DFT results

Compound; Space group; System; Method; Work function [eV]
Ta3TiVC5 (110) surface; No. 107; 4.4 Å slab; HSE06; 3.33
Zr6NO2 (001) surface; No. 58; 9.7 Å slab; r2SCAN; 2.94